Crystal	Symmetry	Functional	Cell volume per atom [Å³ per atom]
Ba₃Sr₂CaPd₃Ag₃	#5	r2SCAN+rVV10	29.8
Pb₄CdS₅	#139	DFT-PBEsol	24.7